DFT results

compound	symmetry	theory	remark	top zone-centre optical mode [cm^-1]
Ba2Sr4Bi3O2	I4/mmm	DFT (PBEsol)	without LO-TO splitting	301
Sr2SnSb2	P4/mbm	PET-OMAD-S (machine-learned potential)	without LO-TO splitting	151
HfTa5Mn6	Cmmm	PET-OMat-S (machine-learned potential)	without LO-TO splitting	284
Ca3La4	I4/mmm	MACE-MPA-0 (machine-learned potential)	without LO-TO splitting	144
MnCu4S5	I-4	MACE-MPA-0 (machine-learned potential)	without LO-TO splitting	358
Fe5Sb4	I4/m	PET-OMat-S (machine-learned potential)	without LO-TO splitting	237
Y2ScRh3	Cmmm	DFT (PBEsol)	without LO-TO splitting	238
MgInAl	P4/nmm	SevenNet-0 (machine-learned potential)	doubtful: it relaxed to a cell whose proportions differ from the given one's by over 8%; without LO-TO splitting	227
LiFePb2O6	C2/c	DFT (PBEsol)	not the ground state; without LO-TO splitting	555
Ti6Co7	R-3m	MACE-MPA-0 (machine-learned potential)	without LO-TO splitting	323
TaNb2Mo3	Amm2	PET-OMAD-S (machine-learned potential)	without LO-TO splitting	245
CaLaRh4In2	P-6m2	PET-OMAD-S (machine-learned potential)	without LO-TO splitting	221
HgP2	Cm	DFT (PBEsol)	doubtful: it relaxed to a cell whose proportions differ from the given one's by over 8%; without LO-TO splitting	534
V4WRu	P4/mmm	PET-OMat-S (machine-learned potential)	without LO-TO splitting	326
RbGeVCl6	P312	DFT (PBEsol)	without LO-TO splitting	309
BaIrPtGa2	P4/nmm	PET-OMat-S (machine-learned potential)	without LO-TO splitting	217
BaSrGe3	Cmcm	DFT (PBEsol)	without LO-TO splitting	226
V3N2	R-3c	PET-OMAD-S (machine-learned potential)	without LO-TO splitting	671
Sb2SSe2	R-3m	PET-OMat-S+D3(BJ) (machine-learned potential)	without LO-TO splitting	226
Nb6Mo5Co	Immm	DFT (PBEsol)	without LO-TO splitting	258
Cu2HgSiS4	I-42m	MACE-MPA-0 (machine-learned potential)	without LO-TO splitting	460
Ti3Pd2	P4/mmm	DFT (PBEsol)	without LO-TO splitting	270
LaScNiP2	P6_3mc	DFT (PBEsol)	without LO-TO splitting	317
Pt2Pd4In	C2/m	DFT (PBEsol)	without LO-TO splitting	205